Relaxed structures from a DFT study of In on Si's site at the C core of the 90° Shockley partial in SiC (F-43m)

They can include metastable forms and reference structures, such as a clean host or a free molecule. Learned potentials proposed many of the starting structures, and made any amorphous part.

The defect in the dipole's cell (C288InSi287, charge +1), relaxed in r2SCAN with forces of up to 0.10 eV/Å left:
576
Lattice="15.0888 -15.1411 0.0158 16.9147 15.1411 -0.0209 0 0 12.3218" pbc="T T T"
C 12.061 -10.412 0.01
C 15.644 -5.361 0.005
C 20.928 -5.381 0.007
Si 22.702 -4.784 0.023
Si 6.602 -4.699 0.009
Si 17.431 -4.734 0.003
C 22.752 -2.902 0.025
C 27.852 -2.919 0.005
C 6.528 -2.801 0.005
C 12.187 -2.818 0.001
C 17.53 -2.846 0
Si 2.882 -2.202 0.008
Si 14.028 -2.2 0.003
C 2.638 -0.31 0.021
C 14.276 -0.314 0.004
Si 6.046 0.374 0.025
C 16.264 2.211 -0.003
Si 18.07 2.842 -0.007
Si 12.823 2.903 -0.001
C 18.149 4.732 0
C 23.547 4.679 0.029
C 12.864 4.764 0.005
Si 14.63 5.379 0.002
Si 19.95 5.351 0.004
Si 25.353 5.368 0.004
C 9.342 7.243 -0.002
C 14.637 7.254 0.005
C 19.967 7.252 0.001
Si 11.107 7.856 0.02
Si 16.404 7.886 -0.001
Si 21.758 7.882 0.006
C 11.084 9.714 0.048
C 16.368 9.772 -0.006
C 21.734 9.79 -0.005
Si 12.831 10.356 0.005
Si 18.132 10.405 -0.009
C 18.04 12.297 -0.018
Si 10.927 0.506 0.114
Si 23.491 2.738 0.06
Si 24.526 -2.32 0.173
C 25.06 -0.495 0.613
Si 8.79 0.517 1.191
C 26.611 -0.483 1.307
C 13.069 -12.941 1.54
Si 14.821 -12.295 1.546
C 14.745 -10.406 1.546
C 20.036 -10.365 1.531
Si 16.507 -9.769 1.546
C 16.494 -7.884 1.544
C 21.779 -7.88 1.539
C 11.151 -7.849 1.546
Si 12.937 -7.239 1.547
Si 18.261 -7.25 1.544
C 18.29 -5.371 1.543
C 7.548 -5.289 1.547
C 12.972 -5.338 1.547
Si 20.063 -4.756 1.546
Si 9.366 -4.665 1.511
Si 14.774 -4.726 1.546
C 20.137 -2.878 1.54
C 14.874 -2.833 1.547
C 9.405 -2.728 1.456
Si 11.325 -2.16 1.527
Si 16.691 -2.205 1.539
C 22.13 -0.41 1.49
C 16.92 -0.319 1.526
Si 18.748 0.309 1.498
Si 30.182 0.309 1.505
C 3.269 2.23 1.531
C 13.637 2.223 1.54
C 18.939 2.196 1.528
C 8.447 2.321 1.471
In 26.201 2.699 1.521
Si 20.774 2.799 1.535
Si 4.984 2.913 1.514
Si 15.421 2.853 1.54
Si 10.202 2.954 1.53
C 15.492 4.737 1.542
C 20.841 4.706 1.543
C 10.219 4.796 1.54
C 26.249 4.892 1.541
Si 6.698 5.409 1.51
Si 11.991 5.385 1.545
Si 17.275 5.367 1.54
C 17.291 7.257 1.54
C 22.667 7.252 1.548
Si 13.751 7.874 1.547
Si 19.073 7.887 1.54
C 13.718 9.747 1.548
C 19.045 9.785 1.535
Si 15.468 10.392 1.535
Si 20.823 10.424 1.534
C 15.381 12.273 1.522
Si 17.117 12.926 1.52
C 16.908 14.818 1.513
Si 11.132 -9.766 1.55
Si 23.549 -7.288 1.551
Si 7.545 -7.226 1.558
C 23.545 -5.445 1.56
Si 25.295 -4.833 1.626
C 3.83 -2.815 1.553
Si 21.909 -2.284 1.554
Si 26.971 -2.321 1.554
Si 5.611 -2.154 1.566
C 5.339 -0.262 1.608
C 11.72 -0.293 1.586
Si 3.476 0.349 1.559
Si 13.49 0.339 1.554
Si 22.655 5.321 1.567
C 11.99 7.243 1.557
C 25.267 -2.992 1.718
C 24.122 2.031 1.657
Si 23.863 0.206 1.862
C 9.086 -0.275 2.923
Si 8.591 -2.116 3.031
C 29.308 -0.352 3.013
Si 21.317 0.263 3.025
Si 27.442 0.257 2.995
Si 7.582 2.959 3.02
C 7.582 4.803 3.046
C 15.729 -12.927 3.086
Si 17.469 -12.28 3.088
C 12.058 -10.417 3.084
C 17.401 -10.4 3.085
Si 13.835 -9.781 3.084
Si 19.15 -9.755 3.081
C 13.828 -7.882 3.085
C 19.134 -7.887 3.083
C 8.432 -7.846 3.113
Si 15.609 -7.255 3.085
Si 20.896 -7.271 3.081
Si 10.237 -7.224 3.084
C 15.645 -5.364 3.084
C 20.903 -5.418 3.085
C 10.257 -5.292 3.074
Si 22.67 -4.846 3.093
Si 12.081 -4.703 3.086
Si 17.43 -4.736 3.083
Si 6.652 -4.644 3.094
C 22.671 -3.025 3.09
C 27.856 -2.906 3.101
C 12.158 -2.8 3.095
C 17.527 -2.849 3.081
C 6.648 -2.668 3.091
Si 2.873 -2.204 3.087
Si 14.019 -2.194 3.089
Si 19.318 -2.227 3.078
C 2.639 -0.309 3.086
C 14.276 -0.308 3.106
C 19.524 -0.341 3.059
Si 0.828 0.325 3.069
Si 16.095 0.326 3.082
Si 10.864 0.36 3.1
C 11.012 2.242 3.063
C 16.27 2.211 3.078
C 21.595 2.153 3.119
C 5.83 2.347 3.065
Si 18.076 2.84 3.075
Si 29.061 2.815 3.076
Si 12.79 2.862 3.077
C 12.845 4.737 3.084
C 18.154 4.733 3.079
C 23.543 4.68 3.127
Si 9.345 5.407 3.075
Si 14.62 5.366 3.082
Si 19.956 5.354 3.083
Si 25.354 5.365 3.085
C 14.631 7.244 3.085
C 9.34 7.253 3.083
C 19.977 7.263 3.08
Si 11.11 7.851 3.102
Si 16.399 7.881 3.08
Si 21.773 7.899 3.084
C 11.094 9.699 3.129
C 16.365 9.767 3.076
C 21.764 9.828 3.075
Si 12.831 10.359 3.093
Si 18.128 10.403 3.072
C 18.034 12.294 3.063
Si 14.476 12.909 3.055
Si 5.996 0.506 3.189
C 27.371 2.095 3.232
Si 23.467 2.742 3.194
Si 24.354 -2.35 3.271
C 23.832 -0.525 3.731
Si 8.124 0.523 4.277
C 22.291 -0.507 4.407
C 13.083 -12.937 4.635
Si 14.83 -12.296 4.631
C 14.744 -10.406 4.627
C 20.035 -10.363 4.629
Si 11.15 -9.786 4.623
Si 16.506 -9.769 4.626
C 11.141 -7.871 4.622
C 16.492 -7.885 4.626
C 21.78 -7.879 4.622
Si 12.934 -7.25 4.623
Si 18.26 -7.252 4.623
Si 23.549 -7.281 4.639
Si 7.54 -7.222 4.643
C 18.287 -5.376 4.624
C 23.545 -5.431 4.646
C 7.546 -5.289 4.639
C 12.969 -5.349 4.622
Si 20.06 -4.767 4.624
Si 9.363 -4.668 4.626
Si 14.773 -4.732 4.623
C 20.13 -2.895 4.622
C 3.816 -2.829 4.622
C 14.876 -2.84 4.624
C 9.4 -2.731 4.625
Si 21.903 -2.332 4.612
Si 26.96 -2.283 4.633
Si 5.585 -2.158 4.627
Si 16.691 -2.207 4.622
C 26.733 -0.407 4.554
C 16.918 -0.32 4.621
Si 3.426 0.346 4.637
Si 13.438 0.345 4.645
Si 18.727 0.314 4.606
Si 30.167 0.311 4.57
C 3.265 2.232 4.617
C 13.627 2.223 4.621
C 18.92 2.203 4.626
C 8.439 2.323 4.556
Si 15.419 2.85 4.618
Si 20.744 2.817 4.633
Si 26.36 2.796 4.647
Si 4.983 2.917 4.62
Si 10.196 2.915 4.598
C 15.49 4.735 4.621
C 20.832 4.719 4.63
C 26.281 4.711 4.618
C 10.216 4.771 4.61
Si 22.647 5.335 4.647
Si 6.7 5.408 4.597
Si 11.986 5.377 4.626
Si 17.275 5.365 4.62
C 11.989 7.237 4.638
C 17.29 7.255 4.62
C 22.662 7.26 4.632
Si 13.751 7.869 4.626
Si 19.072 7.883 4.619
C 13.72 9.74 4.627
C 19.041 9.78 4.612
Si 15.467 10.393 4.615
Si 20.819 10.416 4.613
C 15.379 12.281 4.602
Si 17.117 12.928 4.6
C 16.906 14.82 4.583
Si 25.302 -4.829 4.685
C 25.277 -2.984 4.741
Si 11.292 -2.16 4.651
C 5.198 -0.284 4.675
C 11.569 -0.271 4.691
C 24.557 2.135 4.734
Si 24.986 0.253 4.944
C 7.826 -0.285 5.992
Si 21.508 0.258 6.048
Si 8.323 -2.151 6.104
C 19.622 -0.34 6.103
C 29.369 -0.342 6.122
Si 27.566 0.26 6.079
C 21.679 2.156 6.139
C 5.879 2.259 6.144
Si 7.587 2.946 6.107
C 7.581 4.793 6.131
Si 9.346 5.394 6.149
C 18.04 12.298 6.144
Si 14.474 12.905 6.14
C 15.731 -12.926 6.171
Si 17.469 -12.278 6.171
C 12.059 -10.417 6.168
C 17.402 -10.395 6.167
Si 13.838 -9.78 6.167
Si 19.151 -9.737 6.162
C 8.441 -7.88 6.177
C 13.825 -7.883 6.166
C 19.141 -7.869 6.164
Si 15.607 -7.254 6.166
Si 20.908 -7.25 6.163
Si 10.24 -7.247 6.163
C 15.643 -5.363 6.166
C 20.928 -5.381 6.168
C 10.27 -5.327 6.153
Si 22.702 -4.785 6.184
Si 6.6 -4.698 6.174
Si 12.088 -4.72 6.163
Si 17.431 -4.734 6.164
C 22.752 -2.903 6.185
C 27.851 -2.924 6.168
C 6.527 -2.8 6.168
C 12.186 -2.822 6.163
C 17.532 -2.845 6.162
Si 2.882 -2.202 6.169
Si 14.027 -2.202 6.164
Si 19.333 -2.222 6.153
C 2.638 -0.31 6.184
C 14.275 -0.315 6.166
Si 0.82 0.325 6.158
Si 16.083 0.324 6.155
Si 6.046 0.374 6.184
C 16.262 2.211 6.162
C 27.273 2.153 6.184
C 11.06 2.344 6.154
Si 18.066 2.843 6.16
Si 23.545 2.751 6.221
Si 29.052 2.825 6.151
Si 12.822 2.903 6.16
C 18.148 4.733 6.163
C 23.548 4.68 6.188
C 12.863 4.764 6.166
Si 25.353 5.325 6.16
Si 14.63 5.38 6.163
Si 19.948 5.354 6.167
C 9.342 7.242 6.159
C 14.637 7.254 6.166
C 19.965 7.253 6.164
Si 11.107 7.854 6.181
Si 16.403 7.887 6.16
Si 21.756 7.882 6.167
C 11.084 9.712 6.209
C 16.368 9.773 6.156
C 21.733 9.79 6.157
Si 12.832 10.353 6.166
Si 18.131 10.406 6.153
Si 24.524 -2.326 6.332
Si 10.927 0.506 6.275
C 25.056 -0.505 6.766
Si 8.789 0.517 7.352
C 26.593 -0.502 7.473
C 9.404 -2.732 7.618
C 8.447 2.321 7.632
C 13.068 -12.938 7.702
Si 14.824 -12.294 7.707
C 14.745 -10.406 7.707
C 20.037 -10.365 7.692
Si 11.132 -9.81 7.711
Si 16.508 -9.768 7.707
C 11.131 -7.888 7.707
C 16.494 -7.883 7.705
C 21.779 -7.88 7.7
Si 12.929 -7.258 7.708
Si 23.549 -7.289 7.712
Si 7.545 -7.239 7.719
Si 18.262 -7.248 7.705
C 12.964 -5.352 7.708
C 18.292 -5.368 7.704
C 23.544 -5.446 7.72
C 7.549 -5.298 7.708
Si 20.067 -4.752 7.707
Si 9.365 -4.671 7.672
Si 14.77 -4.732 7.707
C 20.147 -2.869 7.701
C 3.831 -2.815 7.714
C 14.872 -2.837 7.708
Si 21.924 -2.272 7.715
Si 26.968 -2.334 7.714
Si 5.61 -2.153 7.727
Si 11.323 -2.163 7.688
Si 16.692 -2.206 7.7
C 22.167 -0.384 7.65
C 11.717 -0.295 7.747
C 16.924 -0.319 7.687
Si 3.477 0.35 7.719
Si 13.487 0.339 7.716
Si 18.755 0.311 7.659
Si 30.179 0.312 7.667
C 3.276 2.231 7.691
C 13.634 2.223 7.701
C 18.949 2.199 7.69
Si 26.273 2.723 7.706
Si 20.792 2.802 7.695
Si 4.988 2.913 7.674
Si 15.417 2.854 7.701
Si 10.202 2.954 7.69
C 15.49 4.737 7.703
C 20.843 4.708 7.704
C 26.244 4.665 7.698
C 10.219 4.795 7.7
Si 22.655 5.322 7.728
Si 6.699 5.409 7.671
Si 11.991 5.385 7.706
Si 17.273 5.369 7.702
C 11.99 7.242 7.718
C 17.29 7.258 7.701
C 22.666 7.25 7.709
Si 13.751 7.873 7.708
Si 19.071 7.888 7.701
C 13.719 9.746 7.709
C 19.044 9.786 7.696
Si 15.467 10.394 7.696
Si 20.822 10.425 7.695
C 15.378 12.279 7.682
Si 17.115 12.927 7.682
C 16.905 14.82 7.674
Si 25.294 -4.837 7.787
C 5.34 -0.261 7.768
C 24.381 2.104 7.817
C 25.264 -2.998 7.878
Si 23.92 0.23 8.03
C 9.084 -0.276 9.084
Si 27.401 0.26 9.116
C 15.739 -12.926 9.239
Si 17.475 -12.279 9.246
C 12.056 -10.425 9.248
C 17.403 -10.399 9.246
Si 13.836 -9.784 9.247
Si 19.152 -9.754 9.241
C 13.825 -7.887 9.246
C 19.135 -7.886 9.243
Si 15.608 -7.256 9.246
Si 20.897 -7.269 9.242
Si 10.236 -7.238 9.246
C 15.645 -5.365 9.245
C 20.904 -5.416 9.246
C 10.255 -5.302 9.233
Si 12.078 -4.709 9.247
Si 17.431 -4.735 9.244
C 17.53 -2.848 9.241
C 6.648 -2.668 9.249
Si 2.873 -2.203 9.247
Si 14.017 -2.196 9.25
Si 19.323 -2.224 9.239
Si 8.589 -2.117 9.191
C 2.641 -0.309 9.245
C 19.537 -0.336 9.217
C 29.29 -0.339 9.168
Si 0.831 0.326 9.227
Si 16.095 0.326 9.241
Si 21.337 0.268 9.18
C 11.011 2.242 9.225
C 16.27 2.211 9.236
C 27.25 2.157 9.195
C 5.832 2.347 9.227
Si 18.076 2.841 9.231
Si 29.043 2.813 9.215
Si 12.789 2.863 9.239
Si 7.583 2.959 9.181
C 12.845 4.737 9.245
C 18.154 4.734 9.238
C 7.582 4.803 9.207
Si 9.345 5.407 9.236
Si 14.619 5.366 9.243
Si 19.955 5.356 9.242
C 14.63 7.244 9.246
C 9.34 7.253 9.244
C 19.975 7.263 9.239
Si 16.399 7.882 9.241
Si 21.771 7.898 9.245
C 16.365 9.768 9.236
C 21.763 9.828 9.234
Si 18.128 10.403 9.233
C 18.034 12.294 9.222
Si 14.47 12.914 9.215
C 8.441 -7.883 9.256
Si 22.671 -4.844 9.253
Si 6.651 -4.644 9.251
C 22.675 -3.021 9.251
C 27.855 -2.911 9.259
C 12.157 -2.804 9.255
C 14.275 -0.309 9.265
Si 10.863 0.36 9.261
Si 5.995 0.507 9.349
C 21.649 2.155 9.257
C 23.545 4.679 9.29
Si 25.355 5.322 9.25
Si 11.11 7.85 9.264
C 11.094 9.698 9.291
Si 12.832 10.356 9.254
Si 24.357 -2.348 9.431
Si 23.536 2.753 9.351
C 23.84 -0.515 9.897
Si 8.126 0.523 10.44
C 22.296 -0.504 10.567
C 26.73 -0.407 10.691
Si 30.169 0.31 10.724
C 8.439 2.323 10.718
C 16.907 14.82 10.738
C 13.091 -12.938 10.759
Si 14.833 -12.296 10.774
C 14.745 -10.406 10.787
C 20.035 -10.363 10.79
Si 11.151 -9.786 10.793
Si 16.507 -9.769 10.786
C 11.141 -7.871 10.784
C 16.493 -7.884 10.786
C 21.78 -7.879 10.783
Si 12.935 -7.25 10.786
Si 18.26 -7.252 10.783
Si 23.549 -7.28 10.799
Si 7.54 -7.223 10.791
C 18.288 -5.375 10.785
C 23.545 -5.43 10.806
C 7.546 -5.29 10.787
C 12.97 -5.349 10.783
Si 20.061 -4.765 10.785
Si 25.302 -4.827 10.846
Si 9.363 -4.668 10.784
Si 14.773 -4.731 10.784
C 20.132 -2.894 10.783
C 3.817 -2.829 10.782
C 14.877 -2.84 10.784
C 9.399 -2.731 10.784
Si 21.906 -2.33 10.774
Si 26.959 -2.282 10.787
Si 5.586 -2.158 10.786
Si 11.292 -2.161 10.811
Si 16.692 -2.207 10.781
C 5.2 -0.285 10.835
C 16.919 -0.32 10.779
Si 3.427 0.347 10.797
Si 13.438 0.345 10.805
Si 18.728 0.314 10.761
C 3.265 2.232 10.778
C 13.627 2.223 10.781
C 18.925 2.203 10.771
Si 15.419 2.85 10.777
Si 20.752 2.816 10.774
Si 26.366 2.793 10.773
Si 4.984 2.917 10.782
Si 10.196 2.915 10.759
C 15.49 4.735 10.782
C 20.833 4.718 10.785
C 26.283 4.71 10.784
C 10.216 4.771 10.771
Si 22.648 5.335 10.812
Si 6.7 5.408 10.758
Si 11.986 5.377 10.787
Si 17.275 5.365 10.78
C 11.989 7.237 10.8
C 17.29 7.255 10.78
C 22.663 7.259 10.788
Si 13.751 7.869 10.788
Si 19.072 7.883 10.78
C 13.72 9.74 10.788
C 19.041 9.78 10.773
Si 15.467 10.393 10.774
Si 20.819 10.416 10.773
C 15.379 12.28 10.758
Si 17.117 12.928 10.759
C 25.276 -2.981 10.903
C 11.569 -0.271 10.851
C 24.561 2.139 10.909
Si 24.992 0.257 11.119
C 27.405 2.09 12.142
C 7.825 -0.285 12.154
Si 27.598 0.247 12.203
Si 21.491 0.255 12.209
C 15.725 -12.927 12.326
Si 17.465 -12.279 12.331
C 17.402 -10.396 12.327
Si 13.837 -9.777 12.33
Si 19.15 -9.738 12.323
C 13.828 -7.878 12.328
C 19.14 -7.869 12.324
C 8.433 -7.845 12.321
Si 15.609 -7.253 12.327
Si 20.908 -7.251 12.324
Si 10.241 -7.233 12.325
C 10.272 -5.317 12.312
Si 12.09 -4.715 12.324
Si 8.324 -2.15 12.264
Si 19.329 -2.224 12.314
C 29.387 -0.358 12.277
C 19.611 -0.342 12.262
Si 0.818 0.325 12.317
Si 16.084 0.325 12.313
C 21.639 2.153 12.282
C 5.877 2.259 12.307
C 11.061 2.344 12.315
Si 29.079 2.822 12.282
Si 7.586 2.945 12.269
C 7.581 4.793 12.292
Si 9.346 5.394 12.31
Si 14.481 12.899 12.3
